Compound & System & Method & Remark & Result \\
\hline
InGaZnO$_4$ in the amorphous phase & O atom (bonded to 1 In and 3 Ga; 3.16 Å from the defect) at an O vacancy (charge 0; the missing O was bonded to 2 In, 1 Ga and 1 Zn; nearest metals In at 1.8 Å, Zn at 1.9 Å, Ga at 2.2 Å, In at 2.7 Å and Zn at 3.2 Å) & r2SCAN meta-GGA & not checked against measurements; a learned potential made the glass; with the core hole its sign may differ & O 1s binding energy shift without final-state effects, relative to the O average in the defect-free film 0.40 eV; initial-state contribution to the O 1s binding energy shift, referenced to the same atom with no defect present 0.06 eV \\
amorphous In-Ga-Zn oxide (In:Ga:Zn = 1:1:2) & O atom (neighbours Ga at 1.82 Å (which has 4 O), Zn at 1.93 Å (4 O), In at 2.04 Å (5 O)), defect-free, quenched sample 5 & r2SCAN meta-GGA & not checked against measurements; a learned potential made the glass & O 1s binding energy shift without final-state effects, relative to the O average in the defect-free film -0.56 eV \\
a-InGaZnO (In:Ga:Zn = 2:1:1) & O atom (bonded to 2 In and 1 Ga; 2.57 Å from the defect) at interstitial H (charge +1; as a hydroxyl; nearest metals Zn at 2.4 Å, Ga at 2.5 Å, In at 2.7 Å, Zn at 2.8 Å and Ga at 3.1 Å) & r2SCAN meta-GGA & not checked against measurements; a learned potential made the glass; without the cell's charged background, about 0.2 eV higher per unit of positive charge; with the core hole its sign may differ & O 1s binding energy shift without final-state effects, relative to the O average in the defect-free film 0.03 eV; initial-state contribution to the O 1s binding energy shift, referenced to the same atom with no defect present -0.06 eV \\
a-InGaZnO (In:Ga:Zn = 5:1:6) & O atom (bonded to 3 In and 1 Zn; 3.18 Å from the defect) at interstitial H (charge -1; as a hydroxyl; nearest metals Zn at 2.3 Å, Zn at 2.4 Å, Zn at 2.8 Å, Zn at 2.8 Å and In at 2.8 Å) & r2SCAN meta-GGA & not checked against measurements; a learned potential made the glass; it may ionize in a larger cell; metals trap two of the electrons, and in HSE06 such forms are almost never as stable as charge +1; includes a lasting rearrangement of the glass; without the cell's charged background, about 0.2 eV higher per unit of positive charge; with the core hole its sign may differ & O 1s binding energy shift without final-state effects, relative to the O average in the defect-free film 0.33 eV; initial-state contribution to the O 1s binding energy shift, referenced to the same atom with no defect present -0.05 eV \\
amorphous Ga-Zn oxide (Ga:Zn = 5:1) & O atom (bonded to 3 Ga; 3.48 Å from the defect) at an O vacancy holding two H (charge +2; as one H on metal and a hydroxyl; the missing O was bonded to 3 Ga; nearest metals Ga at 1.8 Å, Ga at 1.9 Å, Ga at 2.2 Å, Ga at 3.4 Å and Ga at 3.7 Å) & r2SCAN meta-GGA & not checked against measurements; a learned potential made the glass; without the cell's charged background, about 0.2 eV higher per unit of positive charge; with the core hole its sign may differ & O 1s binding energy shift without final-state effects, relative to the O average in the defect-free film -0.29 eV; initial-state contribution to the O 1s binding energy shift, referenced to the same atom with no defect present 0.21 eV \\
amorphous In-Ga-Zn oxide (In:Ga:Zn = 1:3:6) & O atom (bonded to 1 Ga and 2 Zn; 2.88 Å from the defect) at an O vacancy holding one H (charge +1; as H on metal; the missing O was bonded to 1 In and 2 Zn; nearest metals Zn at 1.9 Å, In at 2.1 Å, Zn at 2.4 Å, Zn at 3.0 Å and Zn at 3.0 Å) & r2SCAN meta-GGA & not checked against measurements; a learned potential made the glass; without the cell's charged background, about 0.2 eV higher per unit of positive charge; with the core hole its sign may differ & O 1s binding energy shift without final-state effects, relative to the O average in the defect-free film 0.33 eV; initial-state contribution to the O 1s binding energy shift, referenced to the same atom with no defect present 0.18 eV \\
amorphous InGaO_x (In/Ga = 1/1) & O atom (neighbours In at 2.04 Å (which has 6 O), In at 2.14 Å (5 O), In at 2.15 Å (7 O); 3.4 Å from the defect) at an O vacancy (charge 0; the missing O was bonded to 1 In and 2 Ga; nearest metals Ga at 1.4 Å, Ga at 1.6 Å, In at 2.6 Å, In at 3.8 Å and In at 3.9 Å) & r2SCAN meta-GGA & not checked against measurements; a learned potential made the glass; with the core hole its sign may differ & O 1s binding energy shift without final-state effects, relative to the O average in the defect-free film -0.39 eV; initial-state contribution to the O 1s binding energy shift, referenced to the same atom with no defect present -0.44 eV \\
amorphous In-Ga-Zn oxide (In:Ga:Zn = 4:2:3) & O atom (neighbours Ga at 1.87 Å (which has 5 O), Zn at 1.97 Å (4 O), In at 2.11 Å (6 O); 3.07 Å from the defect) at an O vacancy (charge 0; the missing O was bonded to 1 In, 1 Ga and 1 Zn; nearest metals In at 1.4 Å, Zn at 1.9 Å, Zn at 2.7 Å, Ga at 3.1 Å and In at 3.4 Å) & r2SCAN meta-GGA & not checked against measurements; a learned potential made the glass; with the core hole its sign may differ & O 1s binding energy shift without final-state effects, relative to the O average in the defect-free film -0.77 eV; initial-state contribution to the O 1s binding energy shift, referenced to the same atom with no defect present -0.69 eV \\
a-InGaZnO (In:Ga:Zn = 1:3:2) & O atom (bonded to 1 In, 1 Ga and 2 Zn; 2.69 Å from the defect) at an O vacancy (charge +2; the missing O was bonded to 1 In and 2 Ga; nearest metals Ga at 2.2 Å, In at 2.6 Å, Ga at 3.0 Å, Zn at 3.4 Å and In at 3.5 Å) & r2SCAN meta-GGA & not checked against measurements; a learned potential made the glass; includes a lasting rearrangement of the glass; without the cell's charged background, about 0.2 eV higher per unit of positive charge; with the core hole its sign may differ & O 1s binding energy shift without final-state effects, relative to the O average in the defect-free film 0.72 eV; initial-state contribution to the O 1s binding energy shift, referenced to the same atom with no defect present 0.16 eV \\
amorphous HfO2 on amorphous InGa3Zn2O8 & model's only O atom bonded to three Hf and one In in the amorphous HfO2 in a stack & PBEsol on HSE06 geometries & atoms' shifts narrowly missed their lab check; one small model of the interface; includes this model's interface dipole & initial-state contribution to the O 1s binding-energy shift, measured from the mean line inside amorphous InGa$_3$Zn$_2$O$_8$ -0.15 eV \\
amorphous In-Ga-Zn oxide (In:Ga:Zn = 3:1:1) & O atom (bonded to 2 In and 2 Zn; 2.59 Å from the defect) at an O vacancy holding one H (charge +1; as H on metal; the missing O was bonded to 2 In and 1 Zn; nearest metals In at 1.8 Å, Zn at 1.9 Å, In at 2.1 Å, In at 3.3 Å and Zn at 3.4 Å) & r2SCAN meta-GGA & not checked against measurements; a learned potential made the glass; includes a lasting rearrangement of the glass; without the cell's charged background, about 0.2 eV higher per unit of positive charge; with the core hole its sign may differ & O 1s binding energy shift without final-state effects, relative to the O average in the defect-free film -0.31 eV; initial-state contribution to the O 1s binding energy shift, referenced to the same atom with no defect present -0.17 eV \\
a-InGaZnO (In:Ga:Zn = 2:2:1) & O atom (bonded to 2 In and 1 Ga; 1.82 Å from the defect) at interstitial H (charge +1; as a hydroxyl; nearest metals In at 2.4 Å, In at 2.6 Å, Ga at 2.7 Å, In at 3.1 Å and In at 3.3 Å) & r2SCAN meta-GGA & not checked against measurements; a learned potential made the glass; includes a lasting rearrangement of the glass; without the cell's charged background, about 0.2 eV higher per unit of positive charge; with the core hole its sign may differ & O 1s binding energy shift without final-state effects, relative to the O average in the defect-free film 0.13 eV; initial-state contribution to the O 1s binding energy shift, referenced to the same atom with no defect present 0.07 eV \\
amorphous In-Ga-Zn oxide (In:Ga:Zn = 1:2:1) & O atom (bonded to 1 In, 2 Ga and 1 Zn; 3.61 Å from the defect) at interstitial H (charge +1; as a hydroxyl; nearest metals Ga at 2.3 Å, Zn at 2.4 Å, Ga at 2.5 Å, Zn at 2.7 Å and Ga at 2.9 Å) & r2SCAN meta-GGA & not checked against measurements; a learned potential made the glass; without the cell's charged background, about 0.2 eV higher per unit of positive charge; with the core hole its sign may differ & O 1s binding energy shift without final-state effects, relative to the O average in the defect-free film 0.82 eV; initial-state contribution to the O 1s binding energy shift, referenced to the same atom with no defect present 0.11 eV \\
amorphous In-Ga-Zn oxide (In:Ga:Zn = 10:1:1) & O atom (bonded to 4 In; 3.99 Å from the defect) at interstitial H (charge -1; as H on metal; nearest metals Zn at 1.8 Å, In at 2.0 Å, In at 2.1 Å, Zn at 3.2 Å and In at 3.3 Å) & r2SCAN meta-GGA & not checked against measurements; a learned potential made the glass; usually not the lowest form at this charge; without the cell's charged background, about 0.2 eV higher per unit of positive charge; with the core hole its sign may differ & O 1s binding energy shift without final-state effects, relative to the O average in the defect-free film 0.16 eV; initial-state contribution to the O 1s binding energy shift, referenced to the same atom with no defect present -0.15 eV \\
a-InGaZnO (In:Ga:Zn = 1:1:4) & O atom (bonded to 2 In, 1 Ga and 1 Zn; 2.59 Å from the defect) at interstitial H (charge +1; as a hydroxyl; nearest metals Zn at 2.4 Å, Zn at 2.4 Å, Zn at 2.5 Å, Zn at 2.7 Å and Zn at 2.8 Å) & r2SCAN meta-GGA & not checked against measurements; a learned potential made the glass; without the cell's charged background, about 0.2 eV higher per unit of positive charge; with the core hole its sign may differ & O 1s binding energy shift without final-state effects, relative to the O average in the defect-free film -0.36 eV; initial-state contribution to the O 1s binding energy shift, referenced to the same atom with no defect present -0.01 eV \\
a-InGaZnO (In:Ga:Zn = 4:1:1) & O atom (bonded to 2 In, 1 Ga and 1 Zn; 3.15 Å from the defect) at an O vacancy (charge +2; the missing O was bonded to 2 In and 2 Zn; nearest metals In at 2.0 Å, Zn at 2.4 Å, In at 2.7 Å, Zn at 2.8 Å and In at 3.4 Å) & r2SCAN meta-GGA & not checked against measurements; a learned potential made the glass; includes a lasting rearrangement of the glass; without the cell's charged background, about 0.2 eV higher per unit of positive charge; with the core hole its sign may differ & O 1s binding energy shift without final-state effects, relative to the O average in the defect-free film 0.33 eV; initial-state contribution to the O 1s binding energy shift, referenced to the same atom with no defect present 0.20 eV \\
amorphous Ga2O3 & O atom (bonded to 3 Ga; 2.91 Å from the defect) at an O vacancy (charge 0; the missing O was bonded to 3 Ga; nearest metals Ga at 1.5 Å, Ga at 1.6 Å, Ga at 2.2 Å, Ga at 3.4 Å and Ga at 3.5 Å) & r2SCAN meta-GGA & not checked against measurements; a learned potential made the glass; with the core hole its sign may differ & O 1s binding energy shift without final-state effects, relative to the O average in the defect-free film 0.19 eV; initial-state contribution to the O 1s binding energy shift, referenced to the same atom with no defect present -0.34 eV \\
In$_2$O$_3$ in the amorphous phase & O atom (bonded to 4 In; 2.87 Å from the defect) at interstitial H (charge -1; as H on metal; nearest metals In at 1.8 Å, In at 2.0 Å, In at 3.1 Å, In at 3.4 Å and In at 3.4 Å) & r2SCAN meta-GGA & not checked against measurements; a learned potential made the glass; usually not the lowest form at this charge; includes a lasting rearrangement of the glass; without the cell's charged background, about 0.2 eV higher per unit of positive charge; with the core hole its sign may differ & O 1s binding energy shift without final-state effects, relative to the O average in the defect-free film 0.06 eV; initial-state contribution to the O 1s binding energy shift, referenced to the same atom with no defect present -0.23 eV \\
a-InGaZnO (In:Ga:Zn = 2:1:3) & O atom (bonded to 3 Zn; 3.35 Å from the defect) at an O vacancy holding one H (charge +1; as H on metal; the missing O was bonded to 1 In, 1 Ga and 2 Zn; nearest metals Ga at 1.8 Å, Zn at 2.0 Å, Zn at 2.4 Å, In at 2.6 Å and Zn at 3.5 Å) & r2SCAN meta-GGA & not checked against measurements; a learned potential made the glass; without the cell's charged background, about 0.2 eV higher per unit of positive charge; with the core hole its sign may differ & O 1s binding energy shift without final-state effects, relative to the O average in the defect-free film -0.14 eV; initial-state contribution to the O 1s binding energy shift, referenced to the same atom with no defect present 0.01 eV \\
a-InGaZnO (In:Ga:Zn = 2:3:1) & O atom (bonded to 2 In and 2 Ga; 4.00 Å from the defect) at interstitial H (charge -1; as a hydroxyl; nearest metals Ga at 2.3 Å, Ga at 2.4 Å, Ga at 2.5 Å, In at 2.5 Å and In at 2.8 Å) & r2SCAN meta-GGA & not checked against measurements; a learned potential made the glass; it may ionize in a larger cell; metals trap two of the electrons, and in HSE06 such forms are almost never as stable as charge +1; without the cell's charged background, about 0.2 eV higher per unit of positive charge; with the core hole its sign may differ & O 1s binding energy shift without final-state effects, relative to the O average in the defect-free film 0.03 eV; initial-state contribution to the O 1s binding energy shift, referenced to the same atom with no defect present 0.13 eV \\
a-InGaZnO (In:Ga:Zn = 3:1:2) & O atom (bonded to 3 In and 1 Ga; 3.25 Å from the defect) at an O vacancy (charge 0; the missing O was bonded to 2 In, 1 Ga and 1 Zn; nearest metals Ga at 1.5 Å, In at 1.9 Å, Zn at 2.0 Å, In at 2.6 Å and Ga at 3.0 Å) & r2SCAN meta-GGA & not checked against measurements; a learned potential made the glass; with the core hole its sign may differ & O 1s binding energy shift without final-state effects, relative to the O average in the defect-free film -0.22 eV; initial-state contribution to the O 1s binding energy shift, referenced to the same atom with no defect present -0.01 eV \\
amorphous GaZnO_x (Ga/Zn = 2/1) & O atom (bonded to 1 Ga and 2 Zn; 3.01 Å from the defect) at an O vacancy (charge 0; the missing O was bonded to 3 Ga; nearest metals Ga at 1.4 Å, Ga at 1.6 Å, Ga at 2.3 Å, Zn at 3.2 Å and Ga at 3.3 Å) & r2SCAN meta-GGA & not checked against measurements; a learned potential made the glass; with the core hole its sign may differ & O 1s binding energy shift without final-state effects, relative to the O average in the defect-free film -0.82 eV; initial-state contribution to the O 1s binding energy shift, referenced to the same atom with no defect present -0.21 eV \\
amorphous In-Ga oxide (In:Ga = 1:2) & O atom (bonded to 2 In and 1 Ga; 2.81 Å from the defect) at an O vacancy (charge 0; the missing O was bonded to 1 In and 2 Ga; nearest metals Ga at 1.6 Å, Ga at 1.8 Å, In at 2.2 Å, Ga at 3.2 Å and Ga at 3.5 Å) & r2SCAN meta-GGA & not checked against measurements; a learned potential made the glass; with the core hole its sign may differ & O 1s binding energy shift without final-state effects, relative to the O average in the defect-free film -0.17 eV; initial-state contribution to the O 1s binding energy shift, referenced to the same atom with no defect present 0.21 eV \\
amorphous In-Ga-Zn oxide (In:Ga:Zn = 3:2:1) & O atom (bonded to 3 In and 1 Zn; 3.88 Å from the defect) at an O vacancy holding one H (charge -1; as H on metal; the missing O was bonded to 2 In and 2 Ga; nearest metals Ga at 2.0 Å, In at 2.1 Å, In at 2.2 Å, Ga at 2.2 Å and In at 3.5 Å) & r2SCAN meta-GGA & not checked against measurements; a learned potential made the glass; metals trap two of the electrons, and in HSE06 such forms are almost never as stable as charge +1; without the cell's charged background, about 0.2 eV higher per unit of positive charge; with the core hole its sign may differ & O 1s binding energy shift without final-state effects, relative to the O average in the defect-free film -0.42 eV; initial-state contribution to the O 1s binding energy shift, referenced to the same atom with no defect present -0.26 eV \\